## bare C54-phase TiSi2(001), H2 adsorbed on a full inhibitor layer of butylphosphonic acid (bound by BuPO3H2 → PC4H10O3* + H*; 3.8 per nm²), 1.57 nm² cell
optB88-vdW//r2SCAN+rVV10 results
remark: r2SCAN+rVV10 missed its lab check on layers' densities and losses; the slab has a lower form
adsorption energy of the intact molecule, negative when bound: -0.06 eV